Calculated properties

1. K2NaNi3H9 (space group R-3m): Boltzmann equation in r2SCAN (remark: without scattering by spins) ratio of κL in the most conductive direction to that in the least conductive at 300 K (Boltzmann transport, r²SCAN) 1.87, lowest principal lattice thermal conductivity at 300 K from the phonon Boltzmann equation with r2SCAN force constants 6.51 W m⁻¹ K⁻¹, avg. lattice thermal conductivity (LTC) at 300 K with the r2SCAN meta-GGA 8.39 W m⁻¹ K⁻¹
2. cubic perovskite MgCsF₃: DFT (r2SCAN) bulk elastic modulus 73 GPa
3. chalcopyrite BeSiP₂, temperature: 300: DFT (r2SCAN) highest principal lattice thermal conductivity (LTC) at 300 K from an r2SCAN phonon BTE calculation 131.61 W m⁻¹ K⁻¹, isotope-pure κph at T = 300 K, averaged over directions (BTE, r2SCAN) 128.76 W m⁻¹ K⁻¹, τ_4ph⁻¹/τ_tot⁻¹ for heat-carrying modes (r2SCAN-BTE, T = 300 K) 5.1 %, phonon mean free path at 50% cumulative lattice thermal conductivity at 300 K (BTE, r2SCAN) 638.2 nm, κph,a (300 K, r2SCAN BTE) 123.90 W m⁻¹ K⁻¹, r2SCAN lattice thermal conductivity κL in the b direction at 300 K from the phonon Boltzmann equation 123.90 W m⁻¹ K⁻¹
4. Sc3As2Te (space group P-3m1), spin-orbit: if heavy: the bands' velocities (r2SCAN, with PBEsol's spin-orbit correction) plasma energy ħω_p (r2SCAN) 3.22 eV
5. cubic Ga₁₂ZnBa₄Ge₄P₆ (space group I4̄3m), (321) facet: DFT (r2SCAN) (remark: may be polar) E_surf 0.9 J m-2
6. LiDy2Rh (space group Fm-3m): DFT-PBEsol bulk elastic modulus 78 GPa
7. tetragonal PdBa₂ (space group I4₁/amd), (101) facet: DFT (r2SCAN) work function φ 2.2 eV
8. hexagonal NbMg₂S₂F₃ (space group P6̄m2): DFT (r2SCAN) shear modulus G 44 GPa, Young modulus 115 GPa
9. HfNbC (space group Pmn21): DFT (r2SCAN) average volume per atom 15 Å³/atom
10. tetragonal MgLi₂GeTe₄ (space group I4̄): r2SCAN+rVV10 shear modulus G 11 GPa, Young modulus 28 GPa
11. orthorhombic CuSbTe₂ (space group Pnma): DFT (r2SCAN) average volume per atom 29 Å³/atom
12. monoclinic Ti₄Hg₃SrO₁₂ (space group C2/m): hybrid DFT (HSE06) computed minimum direct band gap 3.22 eV
13. orthorhombic Ta₂Ni₄O₉ (space group Pbcn): r2SCAN+U ρ_calc 7.71 g/cc, ΔE vs. competing phases 13 meV per atom
14. TaPo2Te3 (space group Cmcm): vdW-DF-cx computed VBM–CBM gap 0.0 eV
15. pyrite-type NiSe2 (space group Pa-3): DFT (r2SCAN) Js 0.00 T, energy by which FM order is favored over the best competing order -122 meV per magnetic atom
16. cubic Zr₃MgN (space group Pm3̄m): DFT (r2SCAN) average volume per atom 18 Å³/atom
17. trigonal Y₂O₂Se (space group P3̄m1), temperature: 300: hybrid DFT (HSE06) HSE06 BTE lattice thermal conductivity κL in the best-conducting direction at 300 K 14.75 W m⁻¹ K⁻¹, average isotopically pure lattice thermal conductivity at 300 K (BTE, HSE06) 14.71 W m⁻¹ K⁻¹, τ_4ph⁻¹/τ_tot⁻¹ for heat-carrying phonons at T = 300 K (HSE06, Boltzmann equation) 5.1 %, phonon MFP at 50% of cumulative κL at 300 K from the HSE06 Boltzmann transport equation 36.9 nm, HSE06 lattice thermal conductivity in the a direction at 300 K from the phonon BTE 14.75 W m⁻¹ K⁻¹, lattice contribution to the thermal conductivity along b at 300 K (Boltzmann transport, HSE06 hybrid functional) 14.75 W m⁻¹ K⁻¹
18. rhombohedral SiBCP (space group R3m): r2SCAN+rVV10 average volume per atom 11 Å³/atom
19. monoclinic ZrPo₃ (space group P2₁/m), (001) facet: r2SCAN+rVV10 work function φ 4.8 eV
20. tetragonal Ti₄Li₃O₈ (space group P4̄m2), wavelength: 555, thickness: 200: DFT-PBEsol reflectivity difference ΔR between polarisations at λ = 555 nm 24 points
21. rhombohedral Ni₁₀Ge₂SbO₁₆ (space group R3̄m): DFT (r2SCAN) bulk elastic modulus 181 GPa
22. tetragonal Cu₂BaGeO₄ (space group I4₁/acd), temperature: 300: r2SCAN+U κph ∥ c (300 K, BTE, r2SCAN with Hubbard U) 2.04 W m⁻¹ K⁻¹
23. rhombohedral Ni₆Mg₄Ge₂AsO₁₆ (space group R3m): DFT (r2SCAN) frequency of the lowest Γ-point optical mode 115 1/cm, highest Γ-point phonon frequency without LO–TO splitting 740 1/cm
24. orthorhombic Co₂MnB₄ (space group Immm): r2SCAN, Reuss's bound at 300 K Reuss bulk modulus KR at 300 K (r2SCAN) 247.5 GPa